Simulation summary

At the r2SCAN+rVV10 level, an Al atom occupying a Nb lattice site (Al_{Nb}) in cubic Nb3Te (space group Pm-3n, no. 223) (1 of 24 replaced) shows a near-Fermi-level density of states (DOS, window half-width ≈ 0.4 eV) of 0.516 states/eV per atom.
According to r2SCAN+D3(BJ), a neutral V vacancy in Ta2VO6 (space group C2/m) (36-atom cell) has a net spin magnetic moment per cell of 7 μ_B and a maximum local spin moment of 2.263 μ_B.
At the HSE06 level, a (1 1 0)-oriented surface of full-Heusler TiRu2Ge (slab thickness = 8.5 Å) (remark: doubtful: it includes the strain energy of another functional's geometry) shows a specific surface energy of 2.7 J m⁻².
According to PBEsol, an Au atom occupying a Ta lattice site (Au_{Ta}) in D022 tantalum trialuminide (1 of 9 replaced) has a near-Fermi-level density of states (DOS, window half-width ≈ 0.4 eV) of 0.235 states/eV per atom.